1. K2ThCl6 (space group P-62m): DFT (PBEsol) Raman scattering efficiency of the strongest peak above 50 cm⁻¹ 91.5 10⁻⁹ per cm and steradian, total Raman scattering efficiency above 50 cm⁻¹ (excluding LO modes) 257.4 10⁻⁹ per cm and steradian, area of the dominant Raman line normalised to that of the whole spectrum 36 %, maximum phonon frequency ω_max at the Gamma point (no NAC) 257 cm⁻¹